| crystal | symmetry | system | theory | remark | result |
|---|---|---|---|---|---|
| 2H-tungsten diselenide | - | 1.5 GPa | PET-OMAD-S+D3(BJ) (machine-learned potential) | - | lowest zone-center optical phonon frequency (negative if imaginary) 32.22 cm^-1 |
| Zr6CB5 | C2/m | on the lattice of Zr6CN5 | PBE | - | DOS near EF (about ±0.4 eV) 0.431 states/eV per atom |
| B2CoNi | #38 | - | r2SCAN | - | DOS near EF (about ±0.2 eV) 0.481 states/eV per atom; mean carrier speed at the Fermi energy 3.606 10⁵ m/s |
| cesium tetrachlorochromate(II) (Cs2CrCl4) | #139 | biaxial ε∥ = +2%, (001) plane | SCAN | - | total DOS at the Fermi energy 0.099 states/eV per atom; DOS spin polarization near EF 100 %; maximum spin magnetic moment on a single atom 3.780 μ_B |
| beryllium (Be) | #194 | 4 GPa | PBEsol | - | dilatation ΔV/V -3.021 % |
| B6Ba2CuO12 | #148 | - | rev-vdW-DF2 | doubtful: it includes the strain energy of another functional's geometry | ΔHf -2.56 eV per atom |
| Sb2SeTe2 | - | nanosheet | PBEsol | - | average in-plane Young's modulus of the sheet 58.32 N/m |
| HfTi3N4 | C2/m | -2% biaxial strain in the (100) plane | PET-OMAD-S (machine-learned potential) | - | volume 9.6 Å³/atom |